According to rev-vdW-DF2, CH₃NH₂_ad → CH₂NH₂_ad + H_ad on TiSi₂(021) (C49 phase, Si termination, axes b > c > a) has a breaking C-H bond distance at the TS of 1.66 Å, a magnitude of the imaginary vibrational wavenumber at the saddle point, slab kept rigid of 857 cm-1, a q_ads(TS), net Bader charge of -0.70 e and a ZPE correction to E_a,fwd of -0.18 eV.
According to HSE06 (partly with r²SCAN force constants) + T-matrix and Boltzmann transport, a substitutional Pt atom in diamond-cubic germanium [Fd-3m, no. 227] (charge q = 0, n_def = 1×10²⁰ cm⁻³) (remark: the same calculation in r2SCAN missed its lab check; rough, as its electronic state depends on the k-points; rough, as an atom is too loosely held to be harmonic; the force constants are rough) has a relative decrease in lattice thermal conductivity κ_L at 300 K of 76 % and a 1/κ_defective − 1/κ_pristine at 300 K of 48 m K/kW.
According to ωB97M(2) with measured sublimation enthalpies and rev-vdW-DF2's formation energy of the solid, the reaction 9 Cu(P(CH3)3)Cp(g) + 13 Al(CH3)3(g) → Cu9Al4(s) + 9 AlCp(g) + 9 P(CH3)3(g) + 39 CH3(g) (remark: the same calculation in ωB97M-V missed its lab check) has a reaction enthalpy ΔH at T = 298 K of 73.70 eV.
At the r2SCAN meta-GGA level, an O atom (bonded to 1 In, 2 Ga and 1 Zn; 3.43 Å from the defect) at an O vacancy holding two H (charge 0; as two H on metals; the missing O was bonded to 3 Zn; nearest metals Zn at 1.6 Å, Zn at 2.1 Å, Zn at 2.3 Å, Zn at 3.1 Å and In at 3.7 Å) in amorphous InGaZnO4 (cooled at 270 K/ps) (remark: such values missed their lab check; a learned potential made the glass) shows a ¹⁷O NMR quadrupolar coupling parameter C_Q of -4.21 MHz and a quadrupole asymmetry parameter η of 0.64.
At the r2SCAN meta-GGA level, a Ga atom (with a share of the trapped electrons; neighbours O at 1.87, 1.87 and 1.88 Å; nearest metal Ga at 2.36 Å; 4.85 Å from the defect) at an O vacancy holding one H (charge -1; as H on metal; the missing O was bonded to 3 Ga; nearest metals Ga at 1.6 Å, Ga at 1.9 Å, Ga at 2.4 Å, Ga at 3.2 Å and Ga at 3.5 Å) in amorphous form of Ga₂O₃ (remark: a learned potential made the glass; metals trap two of the electrons, and in HSE06 such forms are almost never as stable as charge +1) shows a sphere-projected s population difference for the same atom (defective minus defect-free) of 0.12.
According to transition-state theory on rev-vdW-DF2//r²SCAN+rVV10 (no better than guessing on published processes), the initial uptake of (ethylcyclopentadienyl)(pyrrolyl)ruthenium after the inhibitor aniline (100 Pa; a full layer wherever it stays) on bare Ru(0001) vs. methylated a-SiO₂ as a SiOCH model (2.8 nm⁻² Si-CH₃, 1.4 nm⁻² OH) (precursor pressure of 10 Pa) (remark: this method missed its lab check on sticking probabilities; first steps on ideal surfaces, not a film's selectivity; one patch of a glass that a learned potential made; the slab may have a lower form; this approach missed its lab check on selectivity; uptake on Ru(0001) may be too high; uptake on SiOCH is rough) has a decadic logarithm of the uptake rate ratio r(Ru(0001))/r(SiOCH) at 150 °C of 12.8, a decadic logarithm of the uptake rate ratio r(Ru(0001))/r(SiOCH) at 250 °C of 10.5 and a decadic logarithm of the uptake rate ratio r(Ru(0001))/r(SiOCH) at 350 °C of 9.0.
According to r2SCAN meta-GGA, copper impurity atoms dissolved in hexagonal vanadium mononitride [P-6m2, no. 187] (chemical potentials bounded by the elemental phases or spontaneous vacancy formation, competing compounds not considered) (remark: this method missed its lab check; this route is in doubt) has an equilibrium E_a for V-vacancy-assisted diffusion from the ground-state site, V-rich of 6.58 eV, an equilibrium activation energy for diffusion by the N vacancy mechanism, relative to its most stable site (V-rich limit) of 4.97 eV, an equilibrium activation energy for diffusion by the V vacancy mechanism, relative to its most stable site (N-rich limit) of 3.87 eV and an equilibrium E_a for N-vacancy-assisted diffusion from the ground-state site, N-rich of 13.10 eV.
According to HISS, a-InGaZnO (In:Ga:Zn = 2:1:2) with one O atom replaced by Cl (Fermi level at the conduction-band minimum, relative to ½Cl₂ and ½O₂) (remark: a learned potential made the glass; not checked against measurements; some of its traps are shallow in r2SCAN, and may ionise in a larger cell) has a SD of E_form over sites (charge state -1) of 1.5 eV.
At the r²SCAN + defect scattering theory level, an interstitial F atom in cubic trimolybdenum silicide [Pm-3n, no. 223] (remark: not checked against measurements) shows a specific residual resistivity (dilute limit) of 14.8 μΩ cm per at.%.
At the harmonic transition-state theory on optB88-vdW//rev-vdW-DF2 level, the dissociation step H₂(a) → 2 H(a) over Mo(110) with an adlayer of 2.9 (CH₃)₃CN per nm² (supercell area of 1.75 nm²) (remark: the same calculation in rev-vdW-DF2 missed its lab check on clean surfaces' barriers) shows a lg(k_rev/s⁻¹) at 300 °C, site-normalised, unit coverages of 3.5 and a log10 of the reactive uptake coefficient at 300 °C, excluding site blocking by the layer of 0.0.
According to PBEsol ΔSCF on HSE06 geometries, a Si atom (bonded to 4 Si at 2.35 to 2.39 Å; 2.3 Å from the defect's centre; 3.3 Å into the Si from the interface) at a Si vacancy (charge -1; spin moment 1 μB; 4.8 Å into the Si from the interface) in a stack of (001)Si/SiO₂ structure (model no. 3) (remark: atoms' shifts narrowly missed their lab check; one small model of the interface; the mean of any spin-split line; atoms move off their sites; the frozen core made Si's shifts 12% too large in test molecules) has a Si 2p core-level shift relative to the same atom in the defect-free structure of -0.42 eV.
At the scalar-relativistic CCSD(T) level, a single gas-phase pair of neutral B and In atoms (lowest-energy electronic solution found, vs. two non-interacting atoms) (remark: not checked against measurements) shows a two-body interaction energy at 1.5 Å separation of 4.667 eV, a two-body interaction energy at 1.6 Å separation of 2.481 eV, a two-body interaction energy at 1.8 Å separation of -0.094 eV and a two-body interaction energy at 2 Å separation of -1.116 eV.
According to r²SCAN-D4//ωB97X-D3(BJ), VO₂(OH) → VO(OH) + O (gas phase) (remark: not checked against measurements) has a bond dissociation energy D_0 of 6.28 eV.
According to HSE06 (partly with r²SCAN force constants) + T-matrix and Boltzmann transport, Fe on C's site in 4H-SiC [P63mc] (4H polytype, quasi-cubic (k) C site, neutral, Fe relaxed off the site, like an interstitial beside a vacancy, 1e20 defects/cm³) (remark: the same calculation in r2SCAN missed its lab check; from a small supercell, whose images affect the defect strongly) has a phonon thermal conductivity normal to the c-axis at 300 K of 168 W/m·K and a κ_L ∥ c at 300 K of 155 W/m·K.
At the harmonic transition-state theory on RPBE//rev-vdW-DF2 level, the AlH(CH₃)Cl* → Al(CH₃)Cl* + H* step on the Al-terminated γ-TiAl(110) slab shows a 200 °C forward rate constant, log10(k/s⁻¹) of 12.5, a 300 °C forward rate constant, log10(k/s⁻¹) of 12.7, a 400 °C forward rate constant, log10(k/s⁻¹) of 12.8, a lg(k_rev/s⁻¹) at 300 °C, site-normalised, unit coverages of 8.7 and a base-10 logarithm of the reactive sticking coefficient at 300 °C of 0.0.
At the rev-vdW-DF2 level, HNEt2 adsorbed on bare Ir(111) (molecular adsorption, coverage 0.98 nm⁻²) shows a minimum N-Ir distance between adsorbate N and surface Ir of 2.21 Å.